Calculated properties

crystal, symmetry, method, density of states within about 0.2 eV of the Fermi level [states/eV per atom]
As3AlN3P, P3m1, SOGGA, 0.267